Computed values

When laitakarite (Bi4Se3) (-2% (10-10) biaxial strain) is calculated with r2SCAN+D3(BJ)-ATM, the theoretical band gap is 0.00 eV.

We ran r2SCAN+D3(BJ) on monoclinic ordered Hf0.25Zr0.25Ti0.5Te2 (P2/m, no. 10) (uniaxial [100] strain of -1.5%) and found that its lattice constant a is 6.624 Å, its lattice constant b is 3.897 Å, its lattice constant c is 26.48 Å, its density is 6.735 g/cm³, its mean distance to the nearest neighbour is 2.797 Å and its shortest distance from Zr to its first shell of neighbours is 2.856 Å.

We ran GGA-PBEsol on monoclinic ordered Sn0.375Ge0.625Te (Cm, no. 8) and found that its onset of strong absorption (10 per μm) is 0.687 eV, its reflectance at 589 nm is 77.60 %, its refractive index at 589 nm is 2.779, its extinction coefficient at 589 nm is 5.945, its refractive index at 193 nm is 1.202 and its extinction coefficient at 193 nm is 1.983.

When CdHfF6 (P4/mmm) (-0.75% biaxial strain in the (001) plane) is calculated with r2SCAN meta-GGA, the energy relative to the unstrained cell is 2.102 meV/atom and the mean in-plane stress, positive in tension is -1.824 GPa.